Computed values

Fe3NiO4 (space group #221) / GGA-PBE / density of states within about 0.4 eV of the Fermi level 0.861 states/eV per atom / spin polarisation near the Fermi level -83.41 % / largest spin moment on one atom 3.683 μB / energy of mixing from FeO and NiO in the Fm-3m structure -3.750 meV/atom
TiGeSi (010) surface (space group #43), 4.3 Å film / WC / work function 4.15 eV
NbSSe (space group #156), neutral missing S atom (site 2 of 4), 36-atom cell / PBE+D3(BJ) (remark: doubtful) / density of states within about 0.4 eV of the Fermi level 0.679 states/eV per atom
thortveitite-type magnesium pyroarsenate (110) surface (space group #12), 5.2 Å film / PBE+D3(BJ) / electron affinity 4.71 eV
ordered Ta1.5Nb0.5O5 (space group #6), N substituting for O (site 8 of 10), 10% N / LDA (remark: doubtful: the moment doesn't fit the electron count, so bands are partly filled on this k-mesh) / net spin moment of the cell 0.666 μB / largest spin moment on one atom 0.474 μB
orthorhombic NaH2N, neutral Na interstitial, 32-atom cell / r²SCAN (remark: doubtful) / net spin moment of the cell 0.255 μB / largest spin moment on one atom 0.007 μB
PbCdSSe (11-20) surface (space group #160), 4.0 Å film / GGA-PBEsol / mean distance to the nearest neighbour 2.577 Å / distance between the film's outermost nuclei 2.195 Å / shortest distance between two atoms 2.511 Å
BaMg2P2 (space group P-3m1), Ag substituting for Mg, 1 in 12 / TPSS (remark: doubtful: it includes the strain energy of another functional's geometry) / substitution energy 2.22 eV
ordered W0.5Mo0.5S1.25Se0.75 (space group #8) / HSE06@PBE / computed band gap 1.32 eV
Fe5Co (010) surface (space group #65), 17.9 Å film / BLYP / computed band gap 0.00 eV
Zr4WC5 (space group #166), neutral missing C atom (site 1 of 3), 30-atom cell, from the pure elements / PET-OMat-S (machine-learned potential) / defect formation energy 0.91 eV
ZnSiSe3 (11-20) surface (space group #161), 12.9 Å film / GGA-PBE (remark: doubtful: the cells may differ in a second way, such as a distortion that only some of them made, so their differences needn't come from the stated change) / mean distance to the nearest neighbour 2.303 Å / distance between the film's outermost nuclei 17.42 Å / shortest distance between two atoms 2.237 Å
Ta3Ge2Si4 (space group #5), neutral antisite Ge on the Ta sublattice (10-fold site), 27-atom cell / GGA-PBE / mean outward shift of the defect site's first shell of neighbours 0.045 Å / largest shift of a host atom 0.170 Å
InAlAsBi (space group #160) / r²SCAN+D3(BJ) (remark: without LO-TO splitting) / top optical phonon 350 cm⁻¹
Al2NP (11-20) surface (space group #160), 3.5 Å film / GGA-PBEsol / ionization potential 5.92 eV
rock-salt zirconium mononitride (001) surface (space group #225), 13.8 Å film / GGA-PBE / work function 2.29 eV [experimental value: ZrN (Fm-3m): work function 3.9 eV]
palladium (space group #225) / PBEsol+SOC / density of states within about 0.2 eV of the Fermi level 2.070 states/eV per atom / mean Fermi velocity 2.914 10⁵ m/s
cubic BAs (space group F-43m), (110) surface, 15.2 Å film / r²SCAN / electron affinity 4.75 eV
zinc-blende gallium(III) nitride / WC / computed band gap 1.48 eV [experimental value: band gap 3.3 eV (zincblende, 0 K)]
ordered Sn0.5Ge0.5Te0.75Se0.25 (space group #8) / GGA-PBE / mean distance from Te to its 6 nearest neighbours 3.139 Å / mean distance from Se to its 6 nearest neighbours 3.115 Å
cubic Laves phase NaAu2, Cd substituting for Na, 1 in 8 / GGA-PBEsol / density of states within about 0.4 eV of the Fermi level 0.251 states/eV per atom
Ga2AlInO6 (space group R3) / HSE06@PBE / computed band gap 4.35 eV
In2GaAlP4 (space group Cm), (010) surface, 4.0 Å film / GGA-PBEsol / ionization potential 5.60 eV
NaAgCl2 (110) surface (space group #123), 8.3 Å film / LDA / ionization potential 5.28 eV
beta-silicon nitride (0001) surface, 7.3 Å film / LDA (remark: doubtful: it includes the strain energy of another functional's geometry) / surface energy 3.11 J/m² [experimental value: Si3N4 (phase not stated): mean surface energy 1.8 J/m² (clean powder surface)]
alpha-PbO2-type magnesium hydride, neutral missing H atom, 24-atom cell / r²SCAN / net spin moment of the cell 0.999 μB / largest spin moment on one atom 0.045 μB
hexagonal InGaO3 (10-10) surface, 5.8 Å film / MACE-MPA-0+D3(BJ) (machine-learned potential) / surface energy 1.01 J/m²
PbGeSSe (space group Pmn21), (110) surface, 7.6 Å film / LDA / computed smallest direct gap 0.924 eV
HfMoN2 (11-20) surface (space group #187), 7.3 Å film / GGA-PBEsol / work function 4.10 eV
HfTiN (100) surface (space group #65), 7.0 Å film / GGA-PBEsol / density of states within about 0.2 eV of the Fermi level 0.706 states/eV per atom
Na4AgCl5 (space group #12), Te substituting for Cl (site 3 of 3), 1 in 15 / GGA-PBE / net spin moment of the cell 0.998 μB / largest spin moment on one atom 0.274 μB
ScInAlN3 (11-20) surface (space group #156), 7.8 Å film / revPBE / electron affinity 3.32 eV